1. HfTi (Cm): DFT (PBEsol) electronic density of states near the Fermi level (within about 0.2 eV) 1.040 states/eV per atom
2. orthorhombic Na2MgGeO4 (Pmm2): DFT (PBEsol) average volume per atom 10.4 Å3/atom
3. TiWO5 (Pmn21), +1% biaxial strain in the (010) plane, other dimensions held: DFT (PBEsol) mean NN distance 1.808 angstrom, minimum first-shell coordination distance d_min of W 1.765 angstrom, longest W bond length in the first coordination shell 2.090 angstrom
4. rhombohedral Fe2O3 (R-3c), -3% biaxial strain in the (0001) plane: DFT (PBEsol) net magnetic moment μ 0.40 Bohr magnetons per atom; vs measured: unstrained Fe2O3 (γ, Fd-3m): saturation moment per atom 0.49 μB (approximate)
5. tetragonal CsLiPb2Cl6 (P4/mmm), at 6 GPa: DFT (PBE) hole effective mass (harmonic mean over directions) 0.449 m_e
6. trigonal CdSiCS (P3m1), -1.5% uniaxial strain along [0001]: DFT (PBE) softest optical mode frequency at q = 0 (negative if unstable) 79.51 cm⁻¹
7. hexagonal CdS (P63mc): DFT (PBE) calculated direct band gap 1.051 eV; vs measured: CdS (cubic, F-43m): band gap 2.41 eV
8. cubic Fe3Ag (Pm-3m): DFT (r2SCAN) average volume per atom 13.5 Å3/atom
9. cubic P2O3 (Fd-3m): DFT (LDA) hole effective mass (harmonic mean over directions) 3.497 m_e
10. rhombohedral ZnSiO3 (R32), -1% uniaxial strain along [0001]: MACE-MPA-0 (machine-learned potential) E(ε) − E(0) 1.039 meV atom⁻¹, tension-positive uniaxial stress -3.679 GPa
11. WReS2Te2 (P-6m2): SCAN electronic density of states near the Fermi level (within about 0.2 eV) 0.402 states/eV per atom
12. tetragonal MgScS2I (I-4m2): PBE0 calculated E_gap 3.84 eV
13. LiInTe2 (R3m): DFT (r2SCAN) (remark: without LO-TO splitting) highest optical phonon frequency at Γ 367 cm⁻¹
14. rhombohedral ordered Ge0.125Si0.875 (R3), +2.4% biaxial strain in the (0001) plane: DFT (PBEsol) average volume per atom 18.9 Å3/atom
15. monoclinic Ga6S7 (P21/m): DFT (PBEsol) average volume per atom 18.4 Å3/atom
16. monoclinic Hf2Sn2Se3S5 (Cm), +4.5% shear strain between [010] and [100]: hybrid DFT (HSE06) (remark: doubtful: the step to a band edge, which was taken from another method's bands, may not hold here) calculated E_gap 0.00 eV
17. tetragonal RbPbBr2I (P4/mmm): PBE+D3(BJ) ΔHf -1.36 eV per atom
18. MgHfO3 (I4/mcm): DFT (PBE) average volume per atom 12.4 Å3/atom
19. rhombohedral TaW6Mo (R-3m): DFT (r2SCAN) electronic density of states near the Fermi level (within about 0.2 eV) 0.348 states/eV per atom
20. rhombohedral In5N2As3 (R3m), -0.8% uniaxial strain along [0001]: DFT (PBEsol) electronic density of states near the Fermi level (within about 0.2 eV) 0.146 states/eV per atom, E(ε) − E(0) 0.444 meV atom⁻¹, tension-positive uniaxial stress -0.887 GPa
21. cubic LaAlO3: PET-OMat-S (machine-learned potential) elastic Debye temperature θD 656.4 K
22. orthorhombic HfZr2TiO8 (Cmm2), -4.5% biaxial strain in the (001) plane, other dimensions held: DFT (PBEsol) calculated direct band gap 2.965 eV
23. MgZnO2 (P3m1), -2.4% uniaxial strain along [11-20], other dimensions held: DFT (PBE) E(ε) − E(0) 4.570 meV atom⁻¹, tension-positive uniaxial stress -4.724 GPa
24. monoclinic Sn2Ge6Se5Te3 (Pm): rVV10 ΔHf -0.23 eV per atom
25. orthorhombic Ta3Ge4Si2 (C222), -2% uniaxial strain along [001]: PET-MAD-S 1.6 (machine-learned potential) E(ε) − E(0) 6.933 meV atom⁻¹, tension-positive uniaxial stress -7.370 GPa
26. orthorhombic CdSn5Se6 (Cmm2): MACE-MPA-0 (machine-learned potential) (remark: doubtful: it includes the strain energy of another functional's geometry) ΔHf -0.32 eV per atom
27. monoclinic SnSiO3 (P2/c): SevenNet-l3i5 (machine-learned potential) ΔHf -2.11 eV per atom
28. Al2PAs (P3m1), +2.4% shear strain between [0001] and [1-100]: DFT (r2SCAN) hole effective mass (harmonic mean over directions) 0.383 m_e, E(ε) − E(0) 1.495 meV atom⁻¹, shearing stress (τ) 0.920 GPa
29. tetragonal Mn2NiSi (I-4m2): DFT (PBE) (remark: doubtful) net magnetic moment μ 0.17 Bohr magnetons per atom
30. Zr5Al2C3 (R-3m): DFT (PBE) theoretical density 5.461 g cm⁻³, mean NN distance 2.444 angstrom, a-axis lattice constant 3.332 angstrom, c 51.82 angstrom, avg. 1NN shell distance (Zr site) 2.316 angstrom
31. BaSrIrO4 (I4mm): DFT (PBE) electronic density of states near the Fermi level (within about 0.2 eV) 0.527 states/eV per atom
32. TiSe (P63/mmc), +2.4% biaxial strain in the (0001) plane, other dimensions held: DFT (PBEsol) electronic density of states near the Fermi level (within about 0.2 eV) 0.679 states/eV per atom, E(ε) − E(0) 14.65 meV atom⁻¹, ⟨σ∥⟩ (tension positive) 5.501 GPa